- V2ZnHg3Ga2 (Fmmm): PET-OMat-S (machine-learned potential) speed of sound (shear waves, polycrystal) 1.696 km s⁻¹, θ$_{D}$^el 218.8 K
- MgHgZnCdS4 (Cm): PET-OMat-S (machine-learned potential) speed of sound (shear waves, polycrystal) 2.128 km s⁻¹, θ$_{D}$^el 246.7 K
- Cd5STe3Se (Pm): Stillinger-Weber (force field) speed of sound (shear waves, polycrystal) 2.060 km s⁻¹, θ$_{D}$^el 218.2 K
- Pd$_{4}$Ti$_{4}$Zr$_{3}$Hf (I4mm): PET-OMat-S (machine-learned potential) speed of sound (shear waves, polycrystal) 2.384 km s⁻¹, θ$_{D}$^el 303.3 K
- AuIn$_{3}$Ag$_{12}$ (Im$\bar{3}$m): PET-OMat-S (machine-learned potential) speed of sound (shear waves, polycrystal) 1.364 km s⁻¹, θ$_{D}$^el 172.9 K
- Pb$_{5}$SnSeTe$_{3}$S$_{2}$ (Pm): PET-OMat-S (machine-learned potential) speed of sound (shear waves, polycrystal) 1.375 km s⁻¹, θ$_{D}$^el 142.4 K
- AgSnSiAs3 (P1): PBEsol speed of sound (shear waves, polycrystal) 2.178 km s⁻¹, θ$_{D}$^el 250.1 K
- Sn$_{2}$Ca$_{2}$Se$_{3}$S (I4/mmm): PET-MAD-S 1.6+D3(BJ) (machine-learned potential) speed of sound (shear waves, polycrystal) 2.516 km s⁻¹, θ$_{D}$^el 282.6 K
- YSc5Ni2Zn4 (C2/m): r2SCAN speed of sound (shear waves, polycrystal) 2.852 km s⁻¹, θ$_{D}$^el 360.9 K
- Ba5SeS3Te (Imm2): MACE-MPA-0 (machine-learned potential) speed of sound (shear waves, polycrystal) 2.267 km s⁻¹, θ$_{D}$^el 226.2 K
- Sc$_{4}$Y$_{3}$GdO$_{12}$ (Pm): SevenNet-l3i5+D3(BJ) (machine-learned potential) speed of sound (shear waves, polycrystal) 3.772 km s⁻¹, θ$_{D}$^el 542.4 K
- HfZrTi2C2N2 (C2/m): PET-OMat-S (machine-learned potential) speed of sound (shear waves, polycrystal) 4.557 km s⁻¹, θ$_{D}$^el 671.4 K
- La$_{2}$SeS$_{3}$ (Imm2): MACE-MPA-0+D3(BJ) (machine-learned potential) speed of sound (shear waves, polycrystal) 1.936 km s⁻¹, θ$_{D}$^el 219.6 K
- BaSr3S2H4 (Cm): PET-MAD-S 1.6 (machine-learned potential) speed of sound (shear waves, polycrystal) 3.047 km s⁻¹, θ$_{D}$^el 356.6 K
- PtNiRu$_{6}$W$_{4}$ (P1): MACE-MPA-0 (machine-learned potential) speed of sound (shear waves, polycrystal) 2.476 km s⁻¹, θ$_{D}$^el 338.3 K
- RhIr$_{3}$Mo$_{8}$Nb$_{4}$ (Cm): PET-MAD-S 1.6 (machine-learned potential) speed of sound (shear waves, polycrystal) 2.631 km s⁻¹, θ$_{D}$^el 349.0 K
- AgCu$_{3}$RbFr$_{3}$ (Fmmm): PET-MAD-S 1.6 (machine-learned potential) speed of sound (shear waves, polycrystal) 0.968 km s⁻¹, θ$_{D}$^el 93.65 K
- Cu$_{5}$Pt$_{3}$Ni$_{3}$W (Cm): SevenNet-l3i5 (machine-learned potential) speed of sound (shear waves, polycrystal) 2.007 km s⁻¹, θ$_{D}$^el 286.7 K
- GaAl$_{3}$Ni$_{10}$Mn$_{2}$ (Amm2): MACE-MPA-0 (machine-learned potential) speed of sound (shear waves, polycrystal) 2.859 km s⁻¹, θ$_{D}$^el 418.8 K
- La$_{8}$Te$_{3}$S$_{9}$ (C2): PET-OMat-S+D3(BJ) (machine-learned potential) speed of sound (shear waves, polycrystal) 1.905 km s⁻¹, θ$_{D}$^el 199.4 K
- Ni$_{5}$PtPdCo$_{2}$ (Cm): EAM (force field) speed of sound (shear waves, polycrystal) 2.381 km s⁻¹, θ$_{D}$^el 351.0 K
- Fr2Cs2CuBr3 (Cmmm): PET-MAD-S 1.6 (machine-learned potential) speed of sound (shear waves, polycrystal) 1.097 km s⁻¹, θ$_{D}$^el 99.63 K
- V$_{3}$Se$_{2}$S$_{2}$ (Cm): MACE-MPA-0 (machine-learned potential) speed of sound (shear waves, polycrystal) 3.155 km s⁻¹, θ$_{D}$^el 404.4 K
- V5CrPd2 (P-4m2): SevenNet-0 (machine-learned potential) speed of sound (shear waves, polycrystal) 1.869 km s⁻¹, θ$_{D}$^el 264.2 K
- Ni$_{3}$MnMg$_{2}$ (P6$_{3}$/mmc): r2SCAN speed of sound (shear waves, polycrystal) 3.275 km s⁻¹, θ$_{D}$^el 456.1 K
- W$_{2}$TaHfSi$_{4}$C$_{8}$ (Cm): PET-MAD-S 1.6 (machine-learned potential) speed of sound (shear waves, polycrystal) 3.592 km s⁻¹, θ$_{D}$^el 520.0 K
- Hf3ZrTi2Ge3 (Amm2): MACE-MPA-0 (machine-learned potential) speed of sound (shear waves, polycrystal) 2.726 km s⁻¹, θ$_{D}$^el 344.1 K
- Cu4Si2TeSe5 (P1): PET-OMAD-S (machine-learned potential) speed of sound (shear waves, polycrystal) 2.269 km s⁻¹, θ$_{D}$^el 274.0 K
- FeAl2Cd4 (C2/m): MACE-MPA-0 (machine-learned potential) speed of sound (shear waves, polycrystal) 1.784 km s⁻¹, θ$_{D}$^el 222.9 K
- AgLiCs$_{2}$Br$_{2}$Cl$_{2}$ (Pmm2): PBEsol speed of sound (shear waves, polycrystal) 1.154 km s⁻¹, θ$_{D}$^el 123.0 K, harmonic mean of the directional hole effective masses 1.219 m_e
- InTlSrBaI$_{6}$ (R3): PBEsol speed of sound (shear waves, polycrystal) 0.776 km s⁻¹, θ$_{D}$^el 72.46 K
- Pb$_{2}$Na$_{2}$S$_{3}$ (C2/m): PBEsol speed of sound (shear waves, polycrystal) 1.724 km s⁻¹, θ$_{D}$^el 187.4 K